Computed values

Crystal & Space group & Method & Result \\
\hline
Hf6MoCu & Pmmm & DFT-PBEsol & bulk modulus 124 GPa \\
GaAl$_5$P$_5$As & No. 156 & PET-OMAD-S (machine-learned potential) & C$_{44}$ 37.43 GPa; Poisson's ratio (Voigt–Reuss–Hill average) 0.274; empirical Vickers hardness estimate 6.390 GPa; isotropic aggregate V$_P$ 6.856 km s⁻¹; polycrystalline transverse sound velocity 3.827 km s⁻¹; Debye temperature (elastic) 461.2 K \\